First-principles data

trigonal HfS₂(0001) covered by rhombohedral GaGeTe(0001)
functional: r²SCAN+rVV10 with HSE06 band edges
valence offset (film less substrate): 1.59 eV
conduction offset (film less substrate): 0.546 eV

P-4m2 InGaP2(112) [zincblende (110)] on Fd-3m Si(110), fit 2
functional: r²SCAN+rVV10 with HSE06 band edges
valence offset (film less substrate): -0.191 eV
conduction offset (film less substrate): 0.474 eV